Computed values

formula  space group  functional  result
Mg₅Hg₃S₈  P3m1  PET-OMat-S (machine-learned potential)  shear modulus (VRH average) 17.88 GPa; Hill-averaged Young's modulus 48.23 GPa; elastic modulus C11 78.27 GPa; elastic modulus C12 44.97 GPa; elastic modulus C13 37.68 GPa; elastic modulus C33 80.53 GPa
In₅AlSb₆  Pmm2  PET-OMAD-S (machine-learned potential)  shear modulus (VRH average) 21.23 GPa; Hill-averaged Young's modulus 54.57 GPa; Voigt-Reuss-Hill Poisson ratio ν_VRH 0.285; Vickers hardness HV from an empirical formula 3.206 GPa; polycrystalline longitudinal sound velocity 3.590 km s⁻¹; transverse elastic wave velocity in the polycrystal 1.968 km s⁻¹
Ga₄PAs₂Sb  P4̄m2  GFN1-xTB (tight binding)  shear modulus (VRH average) 27.59 GPa; Hill-averaged Young's modulus 71.73 GPa; elastic modulus C11 100.0 GPa; elastic modulus C12 32.73 GPa; elastic modulus C13 46.08 GPa; elastic modulus C33 87.86 GPa
V₃Au₅  Amm2  PET-OMat-S (machine-learned potential)  shear modulus (VRH average) 43.50 GPa; Hill-averaged Young's modulus 117.4 GPa; Voigt-Reuss-Hill Poisson ratio ν_VRH 0.349; polycrystalline longitudinal sound velocity 3.646 km s⁻¹; transverse elastic wave velocity in the polycrystal 1.756 km s⁻¹; elastic Debye temperature θD 229.7 K